HSEsol run on CoBrCl, sheet (remark: doubtful: the run may have ended in a false, metastable or unconverged electronic or spin state) finished: ionization potential = 7.16 eV
MACE-MPA-0 (machine-learned potential) run on Al2NiW (space group Fm-3m, #225) finished: volume = 13.5 Å³ per atom
PBEsol run on NbGaP (space group P-62m) finished: density of states within about 0.2 eV of the Fermi level = 0.505 states/eV per atom
PBEsol run on Pb3S5SeSn3 (space group Cm, #8), -4.5% (001) biaxial strain (remark: doubtful: the cells may differ in a second way, such as a distortion that only some of them made, so their differences needn't come from the stated change) finished: mean distance to the nearest neighbour = 2.774 Å, shortest distance from Sn to its first shell of neighbours = 2.628 Å, longest distance from Sn to its first shell of neighbours = 3.364 Å